Calculated properties

Calculations on the (122) surface plane of NaLi4Mg4Zn5BeAl5Te20 in I-4 with DFT-r2SCAN yield a γ_surf of 0.3 J/m2.

With DFT-r2SCAN, we obtain for the (101) surface of CoPtP in Pnma (no spin) a γ_surf of 1.5 J/m2.

With DFT-r2SCAN, we obtain for the (110) surface plane of Cs3WAsSe3 in Pnma (remark: perhaps lowered by a distortion) a γ_surf of 0.2 J/m2.

Calculations on the (010) surface of Mg8Ni15PtO24 in Cmm2 with r²SCAN+U yield a γ_surf of 0.8 J/m2.

With DFT-r2SCAN, we obtain for the (001) surface plane of perovskite SrIrO3 a γ_surf of 1.3 J/m2.

With DFT-r2SCAN, we obtain for the (212) surface plane of Nb5WOs2 in P-4m2 a γ_surf of 3.1 J/m2.

Calculations on the (100) surface plane of Sr2YAlO5 in Imma with DFT-r2SCAN yield a γ_surf of 1.1 J/m2.

With r²SCAN+rVV10, we obtain for the (0001) surface plane of Tl5Nb3Se6 in P31m a γ_surf of 0.3 J/m2.

With r²SCAN+rVV10, we obtain for the (30-32) surface plane of CsXe34I in P-6m2 (remark: perhaps lowered by a distortion) a γ_surf of 0.1 J/m2.

With DFT-r2SCAN, we obtain for the (110) surface plane of Mg4Zn3O7 in I4/mmm a γ_surf of 1.0 J/m2.

Calculations on the (110) surface of Cu2MgSiS4 in Pmn21 with DFT-r2SCAN yield a γ_surf of 0.4 J/m2.

With r²SCAN+rVV10, we obtain for the (110) surface plane of Mg3Zn12GeF32 in C2 a γ_surf of 0.7 J/m2.

Calculations on the (01-1) surface plane of Cu14Hg3Si7Se24 in P1 with DFT-r2SCAN (remark: perhaps lowered by a distortion) yield a γ_surf of 0.3 J/m2.

With DFT-r2SCAN, we obtain for the (121) surface plane of Ni3CuZn4 in Pmm2 (no spin) a γ_surf of 1.6 J/m2.

Calculations on the (100) surface plane of Pb2Ta2O7 in C2/c with r²SCAN+rVV10 yield a γ_surf of 0.8 J/m2.

Calculations on the (111) surface plane of HfZrNi6 in Fm-3m (no spin) with DFT-PBEsol yield a γ_surf of 2.1 J/m2.

With DFT-r2SCAN, we obtain for the (10-14) surface plane of LuHfN2 in R-3m a γ_surf of 1.5 J/m2.

With DFT-r2SCAN, we obtain for the (001) surface of Si3P4 in I-42m a γ_surf of 0.8 J/m2.

With r²SCAN+rVV10, we obtain for the (0001) surface of K2Au in P63/mmc a γ_surf of 0.2 J/m2.

Calculations on the (010) surface of LiPr2TaO6 in P21/c with DFT-r2SCAN yield a γ_surf of 1.1 J/m2.

With DFT-r2SCAN, we obtain for the (001) surface plane of BeZnAl2As2Te2 in P-42_1m a γ_surf of 0.6 J/m2.

Calculations on the (010) surface plane of NbWB in Cmcm with DFT-r2SCAN yield a γ_surf of 3.4 J/m2.

With r²SCAN+rVV10, we obtain for the (0001) surface plane of Fr2Au in P-3m1 a γ_surf of 0.1 J/m2.

With r²SCAN+rVV10, we obtain for the (101) surface plane of Rh5Bi8 in C2/m a γ_surf of 0.8 J/m2.